Calculated properties

1. lanthanum iron oxide (LaFeO3) (Imma, #74), -1.6% (001) biaxial strain: HSE06 (remark: doubtful) computed VBM–CBM gap 1.76 eV
2. CoFe6Ni7 (P4/mmm, #123): PBEsol density 8.928 g/cm³, mean nearest-neighbour distance 2.456 Å, a 2.456 Å, length of lattice vector c 24.81 Å, avg. NN distance at the Co site (12 neighbors) 2.456 Å
3. FeGeSc (I4/mmm, #139), FM ordering: SOGGA11 total magnetic moment per atom 0.08 μB per atom
4. In2MgN4Si (I-42m, #121), +1.6% (001) biaxial strain: HSE12 computed VBM–CBM gap 2.76 eV
5. ZnGaAlSe3Te (P1): r2SCAN computed VBM–CBM gap 2.17 eV
6. SrNi3O4 (P4/mmm): MS1 (remark: doubtful: it includes the strain energy of another functional's geometry) ΔE_f -1.39 eV per atom
7. Nb2V3Fe (R-3m): revTPSS computed VBM–CBM gap 0.00 eV
8. Al4CCl6O (R3m, #160): HSE06+D3(BJ) atomic volume 25.6 Å³ per atom
9. Fe5Ir (Amm2, #38): HSE06 computed VBM–CBM gap 0.00 eV
10. O7SrTi2Zr (C2, #5): revTPSS computed min. direct gap 3.922 eV
11. Au2In (Pnma, #62), cell parameters taken from Pd2In: r2SCAN electronic density of states near the Fermi level (within about 0.4 eV) 0.244 states/eV per atom
12. Ge6Pt7Ti4 (Im-3m, #229), under an applied pressure of 2.5 GPa: LAK computed VBM–CBM gap 0.00 eV
13. Lu8O8H7F (R3m), at 15 GPa: r²SCAN+SOC atomic volume 10.7 Å³ per atom
14. K2LaO6Ru (Fm-3m, #225): PBEsol+DMFT maximum PM-phase persistent d-shell moment 0.487 μB, instantaneous d-shell moment (maximum over sites) 1.761 μB, quasiparticle mass renormalization 1.264
15. Ag6InMg5 (Immm, #71): HSE06 computed VBM–CBM gap 0.00 eV
16. AlCuMg2Se4 (I-4, #82), under an applied pressure of 6 GPa: HSE06 atomic volume 22.0 Å³ per atom